Calculated properties

formula, symmetry, case, functional, remark, result
SnHfPb2O6, P4/mmm, under 15 GPa pressure, revTPSS, -, hole effective mass (harmonic mean over directions) 0.445 m_0
Cd4S2SeTe, Cm, biaxially strained by -1% in the (001) plane, DFT-PBEsol, -, hole effective mass (harmonic mean over directions) 0.201 m_0; strain energy per atom 1.287 meV/atom; average of the two in-plane principal stresses (tension taken as positive) -0.675 GPa
Nb2ScLaO8, I-4, -3% [001] uniaxial strain, mBJ, -, hole effective mass (harmonic mean over directions) 2.019 m_0
Li2TaNbO6, P4/m, -, DFT (LDA), -, hole effective mass (harmonic mean over directions) 1.743 m_0
GaLuYN3, P3m1, -, DFT (LDA), -, hole effective mass (harmonic mean over directions) 0.590 m_0
cubic BaTiO3, Pm-3m, +0.5% uniaxial strain along [110], DFT-r2SCAN, doubtful, hole effective mass (harmonic mean over directions) 1.193 m_0
ZnSnO2, P4mm, under 6 GPa pressure, optB88-vdW+U, doubtful, hole effective mass (harmonic mean over directions) 0.494 m_0
CsO3Cl, Pnma, biaxially strained by +3.6% in the (001) plane, DFT-r2SCAN, -, hole effective mass (harmonic mean over directions) 4.987 m_0